First-principles data

With r2SCAN+rVV10, we obtain for octafluorocyclobutane adsorbed on amorphous SiO2 with 4.1 Si-CH3 per nm² (coverage 0.69 per nm², intact) (remark: one small patch, and a learned potential made the glass) a net Bader charge on the adsorbate of -0.03 e and a vacuum level shift on adsorption of 0.05 eV.
Calculations on atomic O coadsorbed with 5.7 preadsorbed CO per nm² on Rh(111) (slab area 1.57 × 10⁻¹⁴ cm² per cell) with rev-vdW-DF2 yield a net Bader charge on the adsorbate of -0.71 e, a work function change on adsorption of 0.02 eV and a highest harmonic wavenumber of the adsorbate of 484 cm-1.
Calculations on NiO(tmeda) adsorbed on Ni(111) (tmeda: tetramethylethylenediamine) with rev-vdW-DF2 yield a net Bader charge on the adsorbate of -0.17 e, a work function change on adsorption (one adsorbate per 1.32 nm²) of -1.99 eV and a highest harmonic wavenumber of the adsorbate of 3046 cm-1.
Calculations on surface-bound N(CH3)2 on silicon-terminated C54-TiSi2(111) with rev-vdW-DF2 yield a net Bader charge on the adsorbate of -0.75 e, a work function change on adsorption (one adsorbate per 1.36 nm²) of -0.45 eV and a highest harmonic wavenumber of the adsorbate of 3020 cm-1.
Calculations on hexafluorobutadiene adsorbed on Mo(110), with half a layer of O in threefold hollows (2×1) (coverage 0.89 per nm², intact) with r2SCAN+rVV10 (remark: a bond of the surface opens) yield a net Bader charge on the adsorbate of -1.02 e and a work function change on adsorption of 0.37 eV.
Calculations on SiH(NMe2)3 adsorbed on bare monoclinic HfO2(-111) (adsorbed as the whole molecule, 0.76 per square nanometre) with r2SCAN+rVV10 yield a net Bader charge on the adsorbate of 0.21 e and a vacuum level shift on adsorption of -0.79 eV.
With rev-vdW-DF2, we obtain for Rh(acac)(CO) adsorbed on Al/Rh-terminated RhAl(110) (acac: acetylacetonate) a net Bader charge on the adsorbate of -1.54 e, a work function change on adsorption (one adsorbate per 1.77 nm²) of -0.48 eV and a highest harmonic wavenumber of the adsorbate of 3065 cm-1.
Calculations on BN adsorbed on Si-terminated tetragonal MoSi2(112) with rev-vdW-DF2 yield a net Bader charge on the adsorbate of -1.74 e, a work function change on adsorption (one adsorbate per 1.24 nm²) of 0.19 eV and a highest harmonic wavenumber of the adsorbate of 1162 cm-1.